[HSE06+D3] tetragonal Sr3Sc2O5Br2 (I4/mmm, tetragonal): magnetic moment = 0.00 μ_B/atom
[DFT (r2SCAN)] Sr2TaN3 (C2/c): magnetic moment = 0.00 μ_B/atom
[hybrid DFT (HSE06)] monoclinic Ag2ZnSiO4 (Pc, monoclinic): magnetic moment = 0.00 μ_B/atom
[DFT (r2SCAN)] monoclinic Mg2V4O9 (C2/c, monoclinic): magnetic moment = 0.40 μ_B/atom
[vdW-DF3-opt2] PtSnSe (P213): magnetic moment = 0.00 μ_B/atom
[DFT (r2SCAN)] hexagonal Sr3Ta6Si4O26 (P-62m, hexagonal): magnetic moment = 0.00 μ_B/atom
[r²SCAN+U] Ca3FeMoO7 (Cm): magnetic moment = 0.00 μ_B/atom
[r²SCAN+rVV10] ScInS3 (R-3): magnetic moment = 0.00 μ_B/atom